Calculated properties

At the HSE06 level, C on Si's site next to interstitial Cu in α-quartz SiO2 in P3221 (charge 0, spin 1/2, about C2 symmetry, nucleus: O with 2 Si at 1.61 Å, 3.14 Å from the atom with the most spin, mean of 2 alike) shows an isotropic ¹⁷O hyperfine constant A<sub>iso</sub> of -0.98 MHz, an A<sub>dip</sub>(¹⁷O) (A∥ = A<sub>iso</sub> + 2A_dip) of -0.57 MHz, a ¹⁷O quadrupole coupling constant of -5.46 MHz, a nuclear quadrupole coupling asymmetry η of 0.17, a spin-up minus spin-down electron count in the atom's Voronoi cell of 0.003 electrons and a spin-up minus spin-down p occupation in the atom's PAW sphere of 0.002 electrons.

According to PBEsol on HSE06 geometries, a Na<sub>Hf</sub> center in monoclinic HfO<sub>2</sub> in No. 14 (charge -2, spin 1/2, about C1 symmetry, nucleus: O with 2 Hf at 2.04 to 2.10 Å, 1 O at 2.15 Å and 1 Na at 2.36 Å, with the most spin) (remark: this charge is never the stable one) has an isotropic ¹⁷O hyperfine constant A<sub>iso</sub> of -21.4 MHz, an A<sub>dip</sub>(¹⁷O) (A∥ = A<sub>iso</sub> + 2A_dip) of -89.3 MHz, a ¹⁷O quadrupole coupling constant of -9.04 MHz and a spin-up minus spin-down electron count in the atom's Voronoi cell of 0.577 electrons.